First-principles data

compound & space group & case & functional & energy difference ΔE with respect to the unstrained lattice [meV/atom] & average in-plane stress (tensile positive) [GPa] \\
\hline
Li2CdSnBr6 & No. 146 & biaxially strained by +1.5% in the (10-10) plane, cell otherwise fixed & DFT-r2SCAN & 2.151 & 0.803 \\